First-principles data

## Re in P6_3/mmc, free-standing (0001) nanofilm (thickness 1.78 nm), thickness of 8 atomic planes
r2SCAN results
remark: not checked against measurements
per-atom excess energy E_exc vs. bulk (0 K): 0.280 eV/atom
energy relative to bulk, normalised to the nominal surface area (T = 0 K): 2.72 J m-2